Calculated properties

InGaZnO4 in P2/m, Mg–Sn complex (MgZn–SnGa), Ga and Zn ordered in rows, charge +1, atom: Sn with 5 O at 1.97 to 2.12 Å, part of the defect / r²SCAN / ground-state Bader charge of Sn 2.44 e
the reaction SiHOCH(CH2N(CH3)2)(CH3)* → dmap* + SiH* on Ni/Si-terminated NiSi(111), dmap: 1-dimethylamino-2-propoxide / r2SCAN+rVV10//rev-vdW-DF2 (remark: not checked against measurements; the surface itself rearranges) / surface reaction energy ΔE, each adsorbate in its own cell -1.07 eV